Computed values

According to DFT (LDA), trigonal MoS2Se2Sn in P3m1 (remark: doubtful) has a DOS within ~0.2 eV of EF of 0.247 states/eV per atom.

At the PET-OMat-S (machine-learned potential) level, trigonal ordered Mg0.5Cd0.5Se in P3m1 (+0.75% equibiaxial strain in (11-20)) shows an atomic volume of 28.6 Å3/atom.

According to rVV10, cubic germanium(II) telluride in Fm-3m has an E_form of -0.10 eV per atom. When GeTe (R3m) is measured, the formation enthalpy is -32.64 kJ/mol, or -0.16912 eV/atom (298 K).

At the r2SCAN+rVV10 level, orthorhombic ordered Sn0.5Si0.5O2 in Cmmm (remark: without LO-TO splitting) shows an ω_max(Γ) of 866 cm^-1.